Calculated properties

At the r2SCAN on HSE06 geometries level, the (Ti_Al + Li_Al) complex in aluminium nitride (charge 0, spin 1/2, about Cs symmetry, nucleus: Li with 4 N at 1.94 to 2.34 Å, part of the defect, 2.34 Å from the atom with the most spin) shows a ⁷Li isotropic hyperfine coupling constant of -8.34 MHz, an anisotropic ⁷Li hyperfine constant b (A∥ = a + 2b) of 2.47 MHz, a quadrupole coupling constant χ(⁷Li) of -0.36 MHz and a local spin population from Voronoi analysis of 0.021 electrons.

At the r²SCAN level, S trapped at a vacancy of C in TiC (space group Fm-3m) (S next to 6 Ti) (remark: not checked against measurements; the lowest interstitial has a host atom off its site, which may take a high barrier to reach; in the undisturbed crystal it would dissolve less, bind to vacancies much more strongly and perhaps move faster) shows an interstitial S–vacancy binding energy without zero-point correction (positive = attractive) of 4.21 eV and a vacancy trapping energy of interstitial sulfur with zero-point correction (positive when trapping is favorable) of 4.21 eV.

According to HSE, the Mo_Zn defect in zinc monoxide (charge +2, spin 1, about C3v symmetry, nucleus: Zn with 4 O at 1.93 to 2.05 Å, 3.36 Å from the atom with the most spin, mean of 6 alike) (remark: the isotropic part lacks core polarization) has an isotropic part of the zinc-67 hyperfine coupling of 1.65 MHz and an axial hyperfine parameter b(⁶⁷Zn) (where A∥ = a + 2b) of 0.15 MHz.

According to r2SCAN+rVV10, a gain peak (mostly the O-H stretch of OH bonded to Hf) in the infrared difference spectrum (after less before, reacting groups only, field normal to the surface, 20 cm-1 line width) of the step O-H* + O-Hf(OH)3* → (O)2Hf(OH)2* + H2O (earlier: HfCl4 binds at O-H and loses Cl as HCl, then H2O replaces the grafted group's Cl with OH, releasing HCl (three times)) on hydroxylated α-Al2O3(0001) with a bridging OH density of 15.3 nm⁻² (A_cell = 1.4 nm²) (remark: not checked against measurements; the product may have lower forms) has an IR intensity increase ΔI per cell, as one line of the same peak height of 25 km/mol.

According to PBEsol on r2SCAN geometries, interstitial Ag in amorphous SiBCN containing 8% H (EF − E_VBM = Eg/2) (remark: not checked against measurements; the glass is a bond-switching model; no lower charge was tried; the guest binds to a flaw of the glass in some cells) has a preferred charge state of -1 e.

At the r2SCAN ΔSCF on r2SCAN+rVV10 geometries level, an N atom (bonded to C and W) of intact adsorbed W(NtBu)2(NMe2)2 on bare β-Si3N4(0001) (coverage 0.67 per nm²) (remark: not checked against measurements; the surface is metastable, as it has a lower form; partly dissociated, with a bond stretched by over 18%; less sure, as electrons probably drifted into a level that the hole pulls down) shows a core-level N 1s binding-energy shift (relative to N bonded to C and W in gaseous W(NtBu)2(NMe2)2) of 1.22 eV and a final-state (screening) part of the N 1s shift (relative to N bonded to C and W in gaseous W(NtBu)2(NMe2)2) of -1.40 eV.

According to GGA-PBEsol, the N-terminated rock-salt TaN(111) / hcp Ru(0001) junction (listed bottom to top, common cell with 3:4 surface unit cells, peak strain 0.2%, successive crystals' close-packed directions rotated 30°) (remark: the same calculation in r2SCAN missed its lab check; an idealized interface; a layer is distorted or partly rebuilt; counted to the lower form of the bare face) has a work of adhesion between TaN (bottom) and Ru (top) of 2.26 J/m^2.

According to HSE, N_O point defect close to the interface of amorphous HfO2 on amorphous InGa3Zn2O8 (at a depth of 2.3 Å in amorphous InGa3Zn2O8 from interface 1, with 2 Ga and 1 In nearest neighbors) (remark: one site in one model) has a total spin magnetization in charge state -1 of 0.00 μ_B, a minimum bond length at the N atom (N–Ga bond), charge state -1 of 1.844 angstrom and an atomic charge of N in the intrinsic atomic orbital basis, charge state -1 of -1.08 e.

At the r2SCAN+rVV10//rev-vdW-DF2 level, Al(CH3)3 adsorbed on Rh(111) precovered with 1.3 hfac per nm² (1.57 nm² cell, hfac: hexafluoroacetylacetonate) (remark: the same calculation in rev-vdW-DF2 missed its lab check on clean surfaces; an adsorbed state may be short-lived; the slab's lower magnetic state isn't used) shows an adsorption energy (negative values indicate binding) of -2.80 eV.

According to r2SCAN+rVV10, single F atom on free-standing 1L h-BN with a four-atom vacancy of one N plus its three first neighbours (at its landing spot on the sheet) has a highest harmonic wavenumber of the guest with the sheet frozen of 734 cm⁻¹, a 2nd highest guest harmonic frequency in the rigid-sheet approximation of 366 cm⁻¹ and a harmonic wavenumber ν̃ of the 3rd highest guest mode (rigid sheet) of 193 cm⁻¹.

At the rev-vdW-DF2 level, the surface reaction HCOOH(ads) → HCOO(ads) + H(ads) on Cp-covered Ir(211) (1.6 Cp nm⁻²) (lateral cell area: 1.82 nm²) (remark: this method missed its lab check on clean surfaces' barriers; any barrier to entering the layer is left out) shows a transition-state energy relative to the gas-phase reactant of -0.92 eV.

According to ωB97X-D3(BJ), BCl(OCH3)2 + CH3OH → B(OCH3)3 + HCl (gas-phase protonolysis) has a r(B–Cl) of the reacting bond in the first reactant of 1.78 angstrom, a Mayer bond order of the reacting B-Cl bond in the first reactant of 1.20, a Hirshfeld stockholder charge of the first reactant's boron atom of 0.26 e, a separation between the H and O atoms of the second reactant's reacting bond of 0.96 angstrom and a Mayer bond index for the H-O bond that reacts in the second reactant of 0.98.

At the r2SCAN+rVV10 level, the band of the Si-O stretch of OH bonded to Si (mixed with the motion of the slab's own bonds; the lower in wavenumber of 2 such; 4 modes per cell) at the reacting site before the step O-H* + Hf(NEtMe)4 → O-Hf(NEtMe)3* + HNEtMe on amorphous SiO2 with 4.1 OH/nm² (A_cell = 1.5 nm²) (remark: one small patch, and a learned potential made the glass) shows an average length of the bonds undergoing the stretching vibration of 1.621 angstrom, a bond-parallel Cartesian force constant k∥ between the two bonded atoms of 27.8 eV/Å² and a band composition (share of the assigned motion) of 73 %.

At the harmonic transition-state theory on optB88-vdW//rev-vdW-DF2 level, the reaction HI* + O* → OH* + I* on Al/Cu-terminated η2-CuAl(001) (axes b < c < a) (remark: the same calculation in rev-vdW-DF2 missed its lab check on barriers) shows a 200 °C forward rate constant per site at unit coverages, log10(k/s⁻¹) of 9.2, a 300 °C forward rate constant per site at unit coverages, log10(k/s⁻¹) of 9.8, a 400 °C forward rate constant per site at unit coverages, log10(k/s⁻¹) of 10.3 and a log10 of the reverse rate coefficient in s⁻¹ per surface site at 300 °C, for unit coverages of the reacting species of -3.0.

At the PBEsol on HSE06 geometries level, C on O's site next to Mg on Hf's site in HfZrO4 (space group Pc) (polar orthorhombic phase, Hf and Zr in alternate (001) planes, charge +1, spin 1/2, on the O site with 2 Hf and 1 Zr at a mean 2.11 Å, about C1 symmetry, nucleus: Zr with 7 O at 2.10 to 2.30 Å, 2.98 Å from the atom with the most spin) (remark: this charge is never the stable one; the isotropic part lacks core polarization) shows a ⁹¹Zr anisotropic hyperfine coupling constant b (A∥ = a + 2b) of -2.26 MHz.

According to HSE06 on r2SCAN geometries, an In atom (bonded to 5 O; 3.25 Å from the defect) at an O vacancy (charge +2; the missing O was bonded to 2 Ga and 1 Zn; nearest metals Ga at 2.0 Å, Zn at 2.2 Å, Ga at 2.2 Å, Ga at 2.9 Å and Ga at 2.9 Å) in amorphous indium gallium zinc oxide with an atomic ratio of In:Ga:Zn = 1:3:2 (remark: such values missed their lab check, which had only other elements; a learned potential made the glass) has a C_Q(¹¹⁵In) of -379 MHz.

According to RPBE//rev-vdW-DF2, SiH4* → SiH3* + H* on Nb-precovered, Si-terminated NbSi2(10-12) (16.9 Nb/nm²) (lateral cell area: 1.53 nm²) (remark: the surface itself rearranges; the layer rearranges into a lower form than its reference; an adsorbed state may be short-lived; it may split as it lands; counts from the reactant's rearranged layer; the layer is metastable) has a transition-state energy relative to the adsorbed reactant of 0.00 eV.

At the r2SCAN+rVV10 level, the band of the bend of CH bonded to two C and two Mo (mixed with the C-C stretch of CH bonded to two C and two Mo; the 6th highest in wavenumber of 7 such; 4 modes per cell) at the reacting site before the step C5H5* + H* → CpH (earlier: CpH dissociates at a bond to H) on bare Mo(110) (1.1 nm² cell) (remark: not checked against measurements) shows a surface-normal component of the infrared intensity per cell of 1.7 km/mol.

At the binary-encounter-Bethe (BEB) theory on G0W0 levels//ωB97X-D3(BJ) level, gaseous Se(NH2)(NHtBu) (name: amido(tert-butylamido)selenium) (remark: not checked against measurements) shows a total EI cross section (70 eV) of 21.6 Å², a total EI cross section (100 eV) of 20.8 Å², a total EI cross section (200 eV) of 16.2 Å², a total EI cross section (500 eV) of 9.41 Å² and a total EI cross section (1000 eV) of 5.67 Å².

At the r2SCAN on r2SCAN+rVV10 geometries level, the reaction Si-C + H2 → Si-H + H-C of one molecule with one Si-C bond in a-SiCN:H (21 at.% H, Si46N32C26H28) (for a single 1.9 Å bond selected for a low-lying final state, target Si attached to 2 N and 2 C, leaving C 3-fold coordinated by Si at 110° and 117° to the bond) (remark: not checked against measurements; the glass is a bond-switching model; this glass's gap and easiest reactions may be those of defects) shows a pre-reactive complex energy relative to the separated reactants (free molecule and empty glass) of 0.89 eV.

According to r2SCAN ΔSCF on HSE06 geometries, a Ga atom (bonded to 4 O at 1.82 to 1.90 Å; 3.2 Å from the defect's centre; 3.5 Å into the amorphous InGaZn4O7 from the interface) at an O vacancy with added N (charge +2; spin moment 1 μB; 0.6 Å into the amorphous InGaZn4O7 from the interface) in a stack of a-Al2O3 on a-InGaZn4O7 (remark: atoms' shifts narrowly missed their lab check; one small model of the interface; the mean of any spin-split line; includes a wider rearrangement of the stack) has a Ga 2p CLS vs. the same atom with the defect absent of 0.14 eV.

At the r2SCAN with a full core hole level, a hydroxyl's O at interstitial H (charge +1) in amorphous Ga-Zn-O with Ga:Zn = 1:2 (remark: such values missed their lab check; a learned potential made the glass; most sites include a lasting rearrangement of the glass) shows a photon energy at which the O K-edge absorption cross-section rises to 0.25 Mb (mean of 27 sites, 1 eV broadening, calibrated on the experimental ZnO peak) of 533.77 eV, a lowest site-resolved O K-edge NEXAFS onset (27 sites, threshold of 0.25 Mb, spectra broadened by 1 eV and calibrated to the experimental peak of ZnO) of 533.27 eV, a photon energy at which the O K-edge absorption cross-section rises to 0.25 Mb (highest of 27 sites, 1 eV broadening, calibrated on the experimental ZnO peak) of 534.28 eV, a site-to-site variation in the oxygen K-edge onset (1σ, 27 sites) of 0.31 eV, a mean E_onset at the O K edge (7 sites bonded to 1 Ga + 1 Zn, threshold 0.25 Mb, broadening 1 eV, calibrated to expt. ZnO peak) of 533.75 eV and a mean E_onset at the O K edge (6 sites bonded to 1 Ga + 2 Zn, threshold 0.25 Mb, broadening 1 eV, calibrated to expt. ZnO peak) of 533.91 eV.

According to RPBE ΔSCF on r2SCAN+rVV10 geometries, a C atom (in C14H17Ru; bonded to H and 2 C, and to Ru of the surface) of reacted Ru(EtCp)2 (split into C14H17Ru (on Al and Ru) and H (on Ru)) on bare RuAl(110) (coverage 1.00 per nm²) (remark: not checked against measurements; other products may be lower) has a core-level C 1s binding-energy shift (relative to C bonded to H, 2 C and Ru in gaseous Ru(EtCp)2, the higher in binding energy of 2 such, after adding the adsorbate-free surface's work function) of -1.37 eV.

According to rev-vdW-DF2, an acac adlayer on the Al-terminated (10-11) surface of Ni2Al3 (1.93 nm² cell, acac: acetylacetonate) has a work function of the adsorbate-covered surface at 3.6 per nm² of 2.66 eV and a mean net charge per adsorbate from Bader analysis, coverage 3.6 per nm² of -2.13 e.